At the r2SCAN+D3(BJ) level, a neutral strontium interstitial in SrRuAlO₆ in P312 (27-atom cell, from the pure elements) (remark: doubtful: it includes the strain energy of another functional's geometry) shows an energy of formation of -5.8 eV.
According to r2SCAN+D4, a neutral B vacancy in MgB2F8 in C2/m (33-atom cell, from the pure elements) has an energy of formation of 14.1 eV.
At the TPSS level, a neutral iridium interstitial in iridium (Ir) (27-atom cell, from the pure elements) (remark: doubtful: it includes the strain energy of another functional's geometry) shows an energy of formation of 11.9 eV.
According to DFT-PBEsol, neutral phosphorus on the iridium site (4-fold site) in LaIr₂GeP in P4/nmm (30-atom cell, from the pure elements) has an energy of formation of 1.1 eV.
According to DFT-PBEsol, a neutral Pd vacancy (11-fold site) in YPd5Si in P4/mmm (28-atom cell, from the pure elements) has an energy of formation of 2.0 eV.
At the DFT-PBEsol level, a neutral Cu interstitial in Rb2NaRuF6 in Fm-3m (30-atom cell, from the pure elements) shows an energy of formation of 3.4 eV.
According to DFT-PBEsol, neutral hydrogen in an interstitial position in HgGaAlS₃Se in P1 (35-atom cell, from the pure elements) has an energy of formation of 1.3 eV.
According to DFT-r2SCAN, neutral zirconium on the scandium site (site 1 of 2) in Sc₂PbZrO₆ in R3 (70-atom cell, from the pure elements) has an energy of formation of 1.6 eV.
According to r2SCAN+SOC, a neutral platinum vacancy (4-fold site) in SrPt₂GaGe in P4/nmm (30-atom cell, from the pure elements) (remark: doubtful: it includes the strain energy of another functional's geometry) has an energy of formation of 1.1 eV.
According to DFT (LDA), a neutral selenium vacancy in Te₂Se in R3m (48-atom cell, Te-rich) (remark: doubtful: it includes the strain energy of another functional's geometry) has an energy of formation of 1.1 eV.
At the BEEF-vdW level, a neutral gallium vacancy (next to 2 As and 2 Sb) in Ga₄AlAs₂Sb₃ in Cm (30-atom cell, from the pure elements) (remark: doubtful: it includes the strain energy of another functional's geometry) shows an energy of formation of 2.0 eV.
According to BLYP, neutral nitrogen in an interstitial position in MoCo₈ in I4/mmm (27-atom cell, Co-rich) (remark: doubtful: it includes the strain energy of another functional's geometry) has an energy of formation of 0.2 eV.
At the GAM level, neutral niobium on the tantalum site in TaNb₃V₂C₃ in P3m1 (36-atom cell, from the pure elements) (remark: doubtful: it includes the strain energy of another functional's geometry) shows an energy of formation of 0.2 eV.
At the r2SCAN-L level, neutral yttrium on the magnesium site in MgYHgTl in F4̄3m (32-atom cell, from the pure elements) (remark: doubtful: it includes the strain energy of another functional's geometry) shows an energy of formation of -0.1 eV.
At the OFR2 level, a neutral magnesium vacancy (next to 5 Al, 8 Mg and 1 Sr) in SrMg₇Al₅ in Cm (26-atom cell, from the pure elements) (remark: doubtful: it includes the strain energy of another functional's geometry) shows an energy of formation of 0.9 eV.
According to DFT-HSE06, a neutral arsenic vacancy (site 1 of 2) in Y₈GeAs₄S₃ in R3̄m (32-atom cell, from the pure elements) (remark: doubtful: it includes the strain energy of another functional's geometry) has an energy of formation of 4.0 eV.
According to AM05, neutral tantalum on the copper site in TiTaCu₂Ge₄ in P4mm (32-atom cell, from the pure elements) (remark: doubtful: it includes the strain energy of another functional's geometry) has an energy of formation of 1.4 eV.
According to DFT-r2SCAN, neutral gold on the antimony site in AuSnSb₂ in I4̄2d (32-atom cell, from the pure elements) has an energy of formation of 0.8 eV.
At the DFT-r2SCAN level, a neutral oxygen vacancy (next to 5 Li and 1 Ta) in lithium orthotantalate (Li₃TaO₄) in I4̄3m (32-atom cell, from the pure elements) shows an energy of formation of 7.2 eV.
At the PET-OMat-S (machine-learned potential) level, a neutral gold vacancy in Y₃AuZn₂ in P4/mmm (24-atom cell, from the pure elements) shows an energy of formation of 2.3 eV.
At the vdW-DF-cx level, a neutral aluminum vacancy in LaIrAl in Pnma (24-atom cell, from the pure elements) (remark: doubtful: it includes the strain energy of another functional's geometry) shows an energy of formation of 2.4 eV.
According to r2SCAN+rVV10, a neutral Cu vacancy in Fr3Cu3As2 in R-3m (32-atom cell, from the pure elements) (remark: doubtful: it includes the strain energy of another functional's geometry) has an energy of formation of 0.7 eV.
At the SG4 level, a neutral palladium vacancy (site 1 of 6) in Pd₁₅AuIn₄ in P4/mmm (40-atom cell, from the pure elements) (remark: doubtful: it includes the strain energy of another functional's geometry) shows an energy of formation of 1.5 eV.
At the DFT-HSE06 level, neutral hydrogen in an interstitial position in Ba₂Bi₂S₅ in C2/m (36-atom cell, from the pure elements) (remark: doubtful: it includes the strain energy of another functional's geometry) shows an energy of formation of 1.3 eV.
At the SevenNet-0 (machine-learned potential) level, a neutral Mg vacancy in MgIn2Se4 in P-42m (28-atom cell, from the pure elements) shows an energy of formation of 3.6 eV.
According to PET-OMat-S (machine-learned potential), a neutral Al vacancy (site 2 of 2) in AlB2P3 in P3m1 (36-atom cell, from the pure elements) has an energy of formation of 1.2 eV.
According to BLYP, a neutral magnesium vacancy (12-fold site) in Mg₃Ag₇Ga₂ in I4/mmm (24-atom cell, from the pure elements) (remark: doubtful: it includes the strain energy of another functional's geometry) has an energy of formation of 1.1 eV.
At the PET-MAD-S 1.6 (machine-learned potential) level, a neutral Pt interstitial in SrPt4ZnSb in P-1 (42-atom cell, from the pure elements) shows an energy of formation of 2.1 eV.
At the DFT-r2SCAN level, a neutral nickel vacancy in MnFe₅CoNi in Immm (32-atom cell, from the pure elements) shows an energy of formation of 2.1 eV.
According to SevenNet-l3i5+D3(BJ) (machine-learned potential), a neutral In vacancy (site 2 of 2) in InGaAlSb3 in Pm (48-atom cell, from the pure elements) has an energy of formation of 0.6 eV.
According to PET-OMat-S (machine-learned potential), a neutral H interstitial in YbAl2Si2 in P-3m1 (30-atom cell, from the pure elements) (remark: doubtful: it relaxed to a cell whose proportions differ from the given one's by over 8%) has an energy of formation of 0.5 eV.
At the DFT-PBEsol level, neutral hydrogen in an interstitial position in Sr₈ZnBi₅ in I4̄ (28-atom cell, from the pure elements) shows an energy of formation of -0.6 eV.